DFT results

[r2SCAN meta-GGA] SrMgAgSn2 (I-4m2), +1.5% uniaxial strain along [001]: lattice parameter along the a axis = 4.625 Å, lattice constant c = 12.49 Å, ρ = 5.682 g/cm³, average distance from each atom to its closest neighbor = 3.002 Å, shortest center-to-vertex distance in the Sr coordination polyhedron = 3.568 Å, largest Sr–ligand distance in the first coordination shell = 3.886 Å
[SOGGA] ScNi4Au (F-43m): lowest q = 0 optical phonon frequency ν_opt (minus sign if imaginary) = 122.4 cm^-1
[r²SCAN+SOC] Sr2MgAl (R3m): ΔE_f = -0.06 eV atom⁻¹
[HSE06 hybrid DFT] tetragonal PtZnAg2 (#99): density of electronic states g(E) within roughly 0.2 eV on either side of the Fermi level = 0.221 states/eV per atom, average Fermi velocity = 11.90 10⁵ m/s